DFT results

Task: estimate the DFT-r2SCAN result for interstitial Mo in ZrSiO4 in I41/amd.
Answer: d_min(Mo–O), q = -2 2.14 Å